electron-impact cracking of TaCl3(NH2) gas to TaCl3⁺ + NH2 + 2e⁻ | ωB97M-V//ωB97X-D3(BJ) (remark: not checked against measurements) | 0 K thermochemical limit for the reaction 11.70 eV
adsorbed NO on an isolated S-deficient MoS2 monolayer, one out of every 16 upper-face S atoms being absent, 0.72 intact molecules per nm² | rev-vdW-DF2//r²SCAN+rVV10 (remark: not checked against measurements) | electronic adsorption energy ΔE_ads, exothermic negative -2.64 eV
system of two uncharged Ne atoms in free space, lowest electronic state found, head-on collision, vs. center-of-mass energy | scalar-relativistic LDA (remark: the same calculation in r2SCAN missed its lab check on noble gases' repulsion below 80 eV) | distance of closest approach r0 at E = 1000 eV 0.3072 Å | distance of closest approach r0 at E = 3000 eV 0.176 Å
adsorbed CH3CCH on the Si-terminated (011) surface of MnP-type RhSi (axis convention b < a < c) | rev-vdW-DF2 (remark: this method missed its lab check) | adsorbate binding energy (negative = attractive) -2.09 eV | formation energy (reference species: CH4(g), H2(g)) 2.75 eV
NiAl grain boundary (CsCl prototype, asymmetric tilt, rotation axis [110], rotation angle 55.9°, GB planes (-1 1 11)/(-7 7 5)) | GGA-PBEsol (remark: not checked against measurements) | GB energy 1 J m-2
O2(a) → 2 O(a) over Ir(111) predosed with O to 9.7 atoms/nm², slab area 1.03 × 10⁻¹⁴ cm² per cell | rev-vdW-DF2 (remark: the barrier may be too high, as the path starts above the reactants' lowest state; the layer rearranges into a higher form than its reference, and a lower one may exist; the search may have missed a lower arrangement of the layer) | O–O distance at the transition state (breaking bond) 1.70 Å | magnitude of the TS imaginary frequency with the slab atoms held fixed 396 cm^-1 | net QTAIM charge on the adsorbate in the transition state -0.87 e | change in forward activation energy on including zero-point energy -0.03 eV
ZnTe in F-43m, slip by 1/2[1-10] on (111), in the shuffle set, under 2% compressive biaxial strain in the plane | HSE06 on r²SCAN geometries (remark: not checked against measurements) | unstable stacking fault energy γ_usf with relaxation only normal to the slip plane 721 mJ/m²
atomic O adsorbed on bare cubic TaN(100), distorted, 0.65/nm² coverage | r²SCAN+rVV10 (remark: a lower magnetic state wasn't used; distant slab atoms move, so it may depend on the cell's size; the thin slab distorts; the surface is metastable, as it has a lower form; a bond of the surface opens) | net QTAIM charge of the adsorbate -1.19 e | adsorption-induced work function change 0.21 eV | adsorbate spin magnetic moment from Hirshfeld partitioning (absolute value) 0.00 Bohr magnetons
rutile TiO2 with 2 Ga for Ti and 1 O vacancy in 8 formula units, lowest arrangement found, (110) film at -2% biaxial strain, space group Cm | GGA-PBEsol (remark: not checked against measurements; for one orientation of the dopants) | calculated VBM–CBM gap 2.1 eV
bare W(110), (tert-butylimido)tris(dimethylamido)tantalum adsorbed on a full inhibitor layer of butanethiol (bound by BuSH → C4H9* + S* + ½ H2; 2.7 per nm²), less one molecule per cell,, 1.48 nm² cell | rev-vdW-DF2//r²SCAN+rVV10 (remark: not checked against measurements; the inhibitors move aside, over an unknown barrier) | adsorption energy for molecular (undissociated) adsorption, negative if favorable -0.77 eV
Al-terminated θ-CuAl2(110) under a thin melt-quenched Ru layer, layer of 30 atoms per nm², mean of 2 samples, cut with its top layer 1.35 Å above the next (Al) layer, termination variant 1, 163 Å² surface cell | PBEsol + Boltzmann transport (remark: the same calculation in r2SCAN missed its lab check on pure metals; a learned potential made the layer; so thin a layer can crystallize, which makes the result depend on the cell) | surface diffuseness 1 − p (0 = fully specular) 0.903 | ⟨Δρ·d⟩ per surface, average over current directions, thick film 11.28 μΩ cm nm | Δρ·d per surface, thick-film limit, I ∥ [001] 10.73 μΩ cm nm | Δρ·d per surface, thick-film limit, I ∥ [1-10] 11.81 μΩ cm nm
Si(100)-(2×1), with one F on each dimer atom, recoil ejection of F from the surface, kick 25° from the outward normal at a random open azimuth to the F atom, which has 1 F-Si bond to the surface and is outermost, 1.18 nm² cell at 0 K, one trajectory after a recoil of 7.344 eV | r²SCAN molecular dynamics | peak restoring force on F 4.16 eV/Å | F height change z − z0 at the peak restoring force 0.40 Å | polar ejection angle θ as the F clears the surface 48 degrees | kinetic energy of the outgoing fluorine atom transverse to the surface normal as it comes free 0.62 eV | substrate kinetic energy as the fluorine atom escapes from the surface 0.31 eV | maximum substrate atom displacement at the moment of F escape 0.56 Å
gaseous Mo(EtCp), name: (ethylcyclopentadienyl)molybdenum | r²SCAN-D4//ωB97X-D3(BJ) (remark: not checked against measurements) | adiabatic IP (cation undergoes rearrangement) 5.68 eV | vertical first electron affinity 0.87 eV | electron affinity (adiabatic) 1.05 eV | vertical photodetachment energy of the anion 1.19 eV
vacancy-compensated Gd-doped Pca2₁ Hf0.5Zr0.5O2, Gd on 6.25% of cation sites and vacancies on 1.56% of O sites, (001) epitaxial film, biaxial strain of +1%, alloy modelled by one Hf15Zr15Gd2O63 SQS, spatially uniform switching where the spacer layers turn polar and the polar layers turn into spacers | GGA-PBEsol (remark: the same calculation in r2SCAN+rVV10 missed its lab check; real films switch at far lower fields) | forward intrinsic coercive field (maximum-slope estimate from the switching path) 17.7 MV/cm | Ec,int from the path's maximum slope, backward direction 23.9 MV/cm
gas-phase dissociation AlCl(NMe3) → Al(NMe3) + Cl | B2GP-PLYP-D3(BJ)//ωB97X-D3(BJ) (remark: not checked against measurements) | bond dissociation energy at 0 K 5.14 eV
aqueous cleavage of the Si-O bond of Si(OSi(OH)3)2(OH)-OSi(OH)3 (a cluster model of SiO2) by OH⁻, with 3 extra explicit water molecules and 1 M etchant, via an associative route | ωB97M-V/SMD//B3LYP-D4 (remark: this method missed its lab check) | gas-phase electronic contribution to the activation free energy at 25 °C 47.2 kJ mol⁻¹ | continuum solvation term of the activation Gibbs energy ΔG‡ at 25 °C 7.4 kJ mol⁻¹ | ΔZPE‡ at 25 °C 4.8 kJ mol⁻¹ | ΔH‡_thermal (25 °C, excl. ZPE) -3.4 kJ mol⁻¹ | activation entropy term −TΔS‡ at 25 °C 6.7 kJ mol⁻¹